MoS2, sheet, +1.5% uniaxial strain in its plane, at right angles to a shortest lattice vector; DFT (PBE) (remark: without LO-TO splitting); maximum zone-center phonon frequency (no LO-TO splitting): 456 1/cm
Mg₂SiGeO₆ (Cm, No. 8); HSE06@PBE; calculated electronic band gap: 5.27 eV
ZrSiS₄ (Cmmm, No. 65); PW91; average volume per atom: 20.3 Å^3/atom
thulium antimonide (Fm-3m, No. 225); MACE-MPA-0 (machine-learned potential) (remark: without LO-TO splitting); maximum zone-center phonon frequency (no LO-TO splitting): 128 1/cm